theta-copper dialuminide, substitutional Sc on the Al site
functional: PBEsol
remark: not checked against measurements
defect relaxation volume: 5.5 Å³
slope of the defect formation energy versus biaxial strain in the (001) plane (tensile positive): 0 meV/%
strain derivative of the defect formation energy under uniaxial tension along [100]: 0 meV/%

β-gallium oxide, complex of substitutional Be on the Ga site and a missing Ga atom, most stable configuration on the diffusion path
functional: HSE06
remark: the pair may not be bound; a rival form or path lies close; not checked against measurements
relaxation volume at charge -4, Fermi level at the top of the valence band: -1.4 Å³
defect relaxation volume in charge state -4 at E_F = E_CBM: -31.0 Å³

monoclinic hafnium oxide (P21/c, No. 14), complex of substitutional Sn on the Hf site and a missing O atom, minimum-energy configuration at every charge state
functional: HSE06
remark: not checked against measurements
relaxation volume at charge -1, Fermi level at the top of the valence band: 5.4 Å³
defect relaxation volume in charge state -1 at E_F = E_CBM: 5.3 Å³

alpha-Al2O3 (R-3c), C on O's site next to interstitial H, in its lowest form at each charge
functional: DD-r2SCAN
remark: not checked against measurements
relaxation volume at charge -1, Fermi level at the top of the valence band: 8.0 Å³
defect relaxation volume in charge state -1 at E_F = E_CBM: -0.1 Å³
gradient of formation energy against tensile biaxial strain, (001) plane, charge -1, p-type limit (E_F at VBM): -282 meV/%
strain sensitivity of the defect formation energy under [100] uniaxial tensile stress, signed minimum over orientations (q = -1, Fermi level at VBM): -105 meV/%
formation energy change per unit tensile strain under [100] uniaxial stress, highest value over orientations, q = -1, E_F at the valence band maximum: -94 meV/%

InGaZnO4 (P2/m), Si on Ga's site next to interstitial O, with its cations ordered, in its lowest form at each charge
functional: HSEsol
remark: not checked against measurements
relaxation volume at charge -1, Fermi level at the top of the valence band: 2.0 Å³
defect relaxation volume in charge state -1 at E_F = E_CBM: -1.7 Å³
gradient of formation energy against tensile biaxial strain, (001) plane, charge -1, p-type limit (E_F at VBM): -198 meV/%
rate of change of formation energy with axial tensile strain, stress applied along [100] only, charge -1, electron chemical potential at the valence band maximum: -33 meV/%

fluorite calcium fluoride, missing Ca atom, minimum-energy configuration at every charge state
functional: r2SCAN
remark: not checked against measurements
relaxation volume at charge -2, Fermi level at the top of the valence band: 16.6 Å³
defect relaxation volume in charge state -2 at E_F = E_CBM: -4.9 Å³
gradient of formation energy against tensile biaxial strain, (001) plane, charge -2, p-type limit (E_F at VBM): -134 meV/%
rate of change of formation energy with axial tensile strain, stress applied along [110] only, charge -2, electron chemical potential at the valence band maximum: -35 meV/%

MgO (Fm-3m), B on Mg's site next to interstitial H, in its lowest form at each charge
functional: HSE06
remark: not checked against measurements
relaxation volume in charge state 0: 4.5 Å³
strain derivative of the formation energy in charge state 0 under tensile biaxial strain in the (001) plane: -64 meV/%
minimum ∂E_form/∂ε over orientations, uniaxial tension along [110] with lateral relaxation, charge state 0: -67 meV/%
dE_f/dε for uniaxial stress ∥ [110] (ε > 0 in tension, q = 0, max. over orientations): 6 meV/%

β-silicon carbide, complex of substitutional B on the Si site and substitutional B on the Si site, minimum-energy configuration at every charge state
functional: HSE06
remark: the pair may not be bound; not checked against measurements
relaxation volume at charge -2, Fermi level at the top of the valence band: -12.0 Å³
defect relaxation volume in charge state -2 at E_F = E_CBM: -11.1 Å³
minimum dE_f/dε over defect orientations for biaxial tensile strain in the (001) plane, q = -2, E_F at the VBM: 228 meV/%
largest (most positive) strain derivative of the formation energy among defect orientations, (001) biaxial tension, charge state -2, Fermi level at the valence band maximum: 231 meV/%
strain sensitivity of the defect formation energy under [110] uniaxial tensile stress, signed minimum over orientations (q = -2, Fermi level at VBM): 119 meV/%
formation energy change per unit tensile strain under [110] uniaxial stress, highest value over orientations, q = -2, E_F at the valence band maximum: 122 meV/%

trigonal Ta2N (ditantalum nitride) (P-31m, No. 162), migration of the F interstitial, highest-energy transition state of (001) in-plane migration, F with 4 Ta and 2 N neighbors
functional: r2SCAN
remark: rough, from a coarse k-mesh
defect relaxation volume: 8.1 Å³

wurtzite gallium nitride, complex of substitutional O on the N site and F at an interstitial site, minimum-energy configuration at every charge state
functional: r2SCAN
remark: not checked against measurements
relaxation volume in charge state 0: 8.6 Å³
strain derivative of the formation energy in charge state 0 under tensile biaxial strain in the (001) plane: -94 meV/%
dE_f/dε (uniaxial stress ∥ [100], tensile ε > 0, q = 0): -32 meV/%

3C-silver, F at an interstitial site, most stable configuration on the diffusion path
functional: r2SCAN
remark: the same calculation in PBEsol missed its lab check
defect relaxation volume: 17.7 Å³

bixbyite In2O3 (Ia-3), interstitial Mn, in the lowest form on its migration path
functional: r2SCAN
remark: depends on the cell's size; a rival form or path lies close; not checked against measurements
relaxation volume at charge +3, Fermi level at the top of the valence band: 12.8 Å³
defect relaxation volume in charge state +3 at E_F = E_CBM: 29.0 Å³

hexagonal lanthanum oxide, complex of substitutional Al on the La site and an O interstitial, minimum-energy configuration at every charge state
functional: r2SCAN
remark: not checked against measurements
relaxation volume at charge +1, Fermi level at the top of the valence band: 0.9 Å³
defect relaxation volume in charge state +1 at E_F = E_CBM: 1.2 Å³

orthorhombic ZrSi2 (zirconium disilicide) (Cmcm, No. 63), H substituting for Si in an off-center position, Wyckoff 4c site of Si, shortest interatomic distance 2.39 Å (to Si)
functional: r2SCAN
remark: another form has nearly the same energy
relaxation volume V_rel calculated with a supercell of 216 lattice sites: -4.2 Å³
nearest defect atom–Zr distance: 2.04 angstrom
off-center displacement of the H defect atom: 1.00 angstrom
Bader net charge of the hydrogen atom forming the defect: -0.50 e

wurtzite aluminum nitride (P63mc, No. 186), substitutional As on the N site, minimum-energy configuration at every charge state
functional: r2SCAN
remark: not checked against measurements
relaxation volume at charge +1, Fermi level at the top of the valence band: 16.7 Å³
defect relaxation volume in charge state +1 at E_F = E_CBM: 23.5 Å³
gradient of formation energy against tensile biaxial strain, (001) plane, charge +1, p-type limit (E_F at VBM): -334 meV/%
rate of change of formation energy with axial tensile strain, stress applied along [100] only, charge +1, electron chemical potential at the valence band maximum: -119 meV/%

monoclinic zirconia, substitutional Co on the Zr site, minimum-energy configuration at every charge state
functional: HSE06
remark: not checked against measurements
relaxation volume in charge state 0: -1.8 Å³

cubic RuAl (ruthenium aluminide) (Pm-3m, No. 221), substitutional Fe on the Al site
functional: r2SCAN
relaxation volume V_rel calculated with a supercell of 216 lattice sites: -1.1 Å³
nearest defect atom–Ru distance: 2.56 angstrom
Bader net charge of the iron atom forming the defect: 0.53 e
local magnetic moment of the Fe defect atom, positive when parallel to the cell's total moment: 2.78 μ_B

ZrSiO4 (I41/amd), P on Si's site, in its lowest form at each charge
functional: DD-r2SCAN
remark: not checked against measurements
relaxation volume at charge +1, Fermi level at the top of the valence band: -1.7 Å³
defect relaxation volume in charge state +1 at E_F = E_CBM: 2.6 Å³
gradient of formation energy against tensile biaxial strain, (001) plane, charge +1, p-type limit (E_F at VBM): -7 meV/%
rate of change of formation energy with axial tensile strain, stress applied along [100] only, charge +1, electron chemical potential at the valence band maximum: -3 meV/%

MnP-type nickel monosilicide, complex of substitutional B on the Si site and a missing Si atom, most stable configuration on the diffusion path
functional: PBEsol
remark: a rival form or path lies close; not checked against measurements
defect relaxation volume: -10.0 Å³

TiSi2 (Cmcm), interstitial H
functional: r2SCAN
relaxation volume V_rel calculated with a supercell of 216 lattice sites: 3.4 Å³
nearest defect atom–Si distance: 1.71 angstrom
Bader net charge of the hydrogen atom forming the defect: -0.69 e

cubic ZrN (zirconium nitride) (Fm-3m, No. 225), C at a vacancy trap on the N sublattice, C at a site neighboring 6 Zr
functional: r2SCAN
remark: rough, from a coarse k-mesh
defect relaxation volume: 2.1 Å³

B3 aluminum arsenide, missing Al atom, minimum-energy configuration at every charge state
functional: DD-r2SCAN
remark: the spin is unsure; not checked against measurements
relaxation volume at charge -1, Fermi level at the top of the valence band: -6.3 Å³
defect relaxation volume in charge state -1 at E_F = E_CBM: -3.4 Å³
minimum dE_f/dε over defect orientations for biaxial tensile strain in the (001) plane, q = -1, E_F at the VBM: 0 meV/%
largest (most positive) strain derivative of the formation energy among defect orientations, (001) biaxial tension, charge state -1, Fermi level at the valence band maximum: 48 meV/%
strain sensitivity of the defect formation energy under [110] uniaxial tensile stress, signed minimum over orientations (q = -1, Fermi level at VBM): -25 meV/%
formation energy change per unit tensile strain under [110] uniaxial stress, highest value over orientations, q = -1, E_F at the valence band maximum: 25 meV/%

HfSiO4 (I41/amd), Cu on Hf's site, in its lowest form at each charge
functional: DD-r2SCAN
remark: not checked against measurements
relaxation volume at charge -3, Fermi level at the top of the valence band: 9.6 Å³
defect relaxation volume in charge state -3 at E_F = E_CBM: -2.1 Å³
gradient of formation energy against tensile biaxial strain, (001) plane, charge -3, p-type limit (E_F at VBM): -130 meV/%
rate of change of formation energy with axial tensile strain, stress applied along [100] only, charge -3, electron chemical potential at the valence band maximum: -62 meV/%

Al3Li (Pm-3m), Al vacancy
functional: r2SCAN
relaxation volume V_rel calculated with a supercell of 216 lattice sites: -3.1 Å³
minimum distance between the vacant lattice site and Li: 2.75 angstrom

anatase (titanium dioxide), Mg at an interstitial site, most stable configuration on the diffusion path
functional: r2SCAN
remark: not checked against measurements
relaxation volume at charge +2, Fermi level at the top of the valence band: 7.3 Å³
defect relaxation volume in charge state +2 at E_F = E_CBM: 6.2 Å³

TiAl3 (I4/mmm), F trapped at a vacancy of Al, the lowest of the inequivalent Al sites, F next to 2 Ti and 2 Al
functional: r2SCAN
remark: rough, from a coarse k-mesh
defect relaxation volume: -1.1 Å³

cubic C (carbon) (Fd-3m, No. 227), Ir on a lattice site, minimum-energy configuration at every charge state
functional: HSE06
relaxation volume at charge -1, Fermi level at the top of the valence band: 14.1 Å³
defect relaxation volume in charge state -1 at E_F = E_CBM: 13.2 Å³
gradient of formation energy against tensile biaxial strain, (001) plane, charge -1, p-type limit (E_F at VBM): -727 meV/%
strain sensitivity of the defect formation energy under [110] uniaxial tensile stress, signed minimum over orientations (q = -1, Fermi level at VBM): -414 meV/%
formation energy change per unit tensile strain under [110] uniaxial stress, highest value over orientations, q = -1, E_F at the valence band maximum: -306 meV/%

face-centered cubic gold, Hf on a lattice site
functional: RPBE
remark: the same calculation in PBEsol missed its lab check
defect relaxation volume: 2.4 Å³
slope of the defect formation energy versus biaxial strain in the (111) plane (tensile positive): -11 meV/%
strain derivative of the defect formation energy under uniaxial tension along [100]: -1 meV/%

orthorhombic Al3 Ni5 (Cmmm, No. 65), Al-on-Ni antisite, Ni(4e) site, setting with a < b
functional: r2SCAN
relaxation volume V_rel calculated with a supercell of 192 lattice sites: 6.1 Å³
nearest defect atom–Ni distance: 2.43 angstrom
Bader net charge of the aluminum atom forming the defect: 1.64 e

beta-silicon nitride, substitutional Al on the Si site, minimum-energy configuration at every charge state
functional: r2SCAN
remark: not checked against measurements
relaxation volume in charge state 0: 4.8 Å³

rock-salt TiC (Fm-3m), Co on Ti's site
functional: PBEsol
remark: not checked against measurements
defect relaxation volume: -3.8 Å³
slope of the defect formation energy versus biaxial strain in the (001) plane (tensile positive): 99 meV/%
strain derivative of the defect formation energy under uniaxial tension along [100]: 40 meV/%

L12 scandium trialuminide (Pm-3m, No. 221), substitutional Ag on the Al site
functional: RPBE
remark: not checked against measurements
defect relaxation volume: 2.8 Å³
biaxial strain coefficient of the defect formation energy ((001) plane, tensile positive), lowest value over all orientations: -36 meV/%
upper bound over defect orientations of the formation energy change per unit tensile biaxial strain in the (001) plane: -16 meV/%
minimum ∂E_form/∂ε over orientations, uniaxial tension along [100] with lateral relaxation: -15 meV/%
dE_f/dε for uniaxial stress ∥ [100] (ε > 0 in tension, max. over orientations): 2 meV/%